{"compound": "fluorite-type barium chloride", "system": "under uniaxial strain of +1.5% in the [001] direction, other dimensions fixed", "method": "WC", "theoretical smallest direct gap [eV]": 5.595}
{"compound": "BiSbSe3", "system": "sheet", "method": "SCAN", "theoretical smallest direct gap [eV]": 1.018}
{"compound": "ordered Ba0.5Sr0.5ZrO3", "space_group": "P4/mmm", "system": "(001) plane strained biaxially by +3.6%, remaining dimensions unchanged", "method": "PBE0@PBE", "theoretical smallest direct gap [eV]": 5.909}
{"compound": "ordered Sc0.6In0.4N", "space_group": "R-3m", "system": "uniaxially strained by +2% along [0001]", "method": "PBEsol", "theoretical smallest direct gap [eV]": 1.068}